Task: estimate the r2SCAN with HSE06 band edges result for Tb on Zr's site in Zr2ON2 (P1) (site 1a at 0.79 0.32 0.04) (remark: further charges may be stable).
Answer: unpaired electron count excluding 4f shells at charge 0 1 and unpaired electron count excluding 4f shells at charge -1 0.00

Q: What does r2SCAN with HSE06 band edges give for Pr replacing Li (Pr_Li) in LiScO2 (I41/amd)?
A: The unpaired electron count excluding 4f shells at charge +2 is 0.00, the unpaired electron count excluding 4f shells at charge +1 is 1, the unpaired electron count excluding 4f shells at charge -1 is 1, the unpaired electron count excluding 4f shells at charge -3 is 1 and the unpaired electron count excluding 4f shells at charge -4 is 0.00.